{"compound": "Y2PtPd3", "space_group": "R-3m", "method": "MACE-MPA-0 (machine-learned potential)", "remark": "without LO-TO splitting", "top zone-centre optical mode [cm⁻¹]": 240}
{"compound": "Cu2InGaO4", "space_group": "R-3m, #166", "method": "CAM-B3LYP", "V/N [A^3/atom]": 12.4}